First-principles data

According to PBE, Zn substituting for Si (next to 2 Si, 2 Ti and 3 Zr) in Zr2TiPtSi4 (Pm) (12.5% Zn) has a near-Fermi-level density of states (DOS, window half-width ≈ 0.4 eV) of 0.484 states/eV per atom.
At the GFN1-xTB (tight binding) level, ordered In₀.₂₅Ga₀.₅Al₀.₂₅P (#5) shows a volume per atom of 22.8 Å³ per atom.